DFT results

We ran r2SCAN+rVV10 on Cr2RhTe6 (No. 162) and found that its sizes of spin moments (with spin-orbit coupling, Cr) is 3.03 μB.
We ran r2SCAN+rVV10 on Na2MnScTe4 (P2/m) and found that its quadrupole coupling size (Sc) is 2.81 MHz and its highest NQR line (Sc) is 0.587 MHz.
When Sc4BBr3Cl2 (No. 12) is calculated with DFT-r2SCAN, the volume is 22.7 Å³ per atom.
When C27H34N6RuSi3 (R3) is calculated with r2SCAN+rVV10, the nearest neighbours (H–C) is 1.08 Å, the nearest neighbours (N–C) is 1.34 Å, the nearest neighbours (C–C) is 1.38 Å, the nearest neighbours (H–Ru) is 1.56 Å and the nearest neighbours (N–Si) is 1.83 Å.